Q: What does DFT-r2SCAN give for the (101) surface of CoIr3 (I4/mmm) (ending in half a plane of Co over Ir)?
A: The workfunction is 4.79 eV.

Task: estimate the DFT-r2SCAN result for the (001) surface plane of La₂MgPt₄Si₃ (P-4m2, #115) (terminated by a half layer of Pt, with MgSi beneath).
Answer: workfunction 3.90 eV